{"compound": "Nb2AlC MAX phase", "space_group": "P6_3/mmc", "method": "PBEsol", "calculated band gap [eV]": 0.0, "experiment": "band gap = 0 eV (MAX phase, a metal, no gap)"}